Calculated properties

Mg₅NiO₆ in C2/m, temperature: 300 K / r²SCAN+U / κph 27 W/m-K / isotopically pure lattice thermal conductivity 28 W/m-K / phonon thermal conductivity for a grain size of 100 nm 14 W/m-K / thermal diffusivity due to phonons 8.0 mm²/s / volumetric specific heat at constant volume 3.34 MJ/(m³ K) / heat-capacity-weighted anharmonic linewidth-to-frequency ratio in percent 0.82